Calculated properties

According to r2SCAN, TaZr2YO8 in #13 has an energy of formation of -3.59 eV/atom.
At the vdW-DF-cx level, ZrLu2S5 in #62 shows an energy of formation of -1.94 eV/atom.
As measured, CdGeP2 (I-42d) has a formation enthalpy of -97.2 kJ/mol, or -0.252 eV/atom. According to HSE06, cadmium germanium phosphide chalcopyrite has an energy of formation of -0.16 eV/atom.
At the r2SCAN+rVV10 level, MoOS in #160 shows an energy of formation of -1.44 eV/atom.
At the LDA level, TiZrS3 in #148 shows an energy of formation of -1.62 eV/atom.
According to PBEsol, Al6Zn8Cu3Sc2 in #166 has an energy of formation of -0.24 eV/atom.
According to r2SCAN+rVV10, Mo3BiTe3 in #74 has an energy of formation of -0.20 eV/atom.
According to r2SCAN, Hf3Be4C5 in R-3m has an energy of formation of -0.47 eV/atom.